[PBEsol] Zr6GaBi [Pm-3], Sc substituting for Zr, 1 in 24: substitution energy = -0.07 eV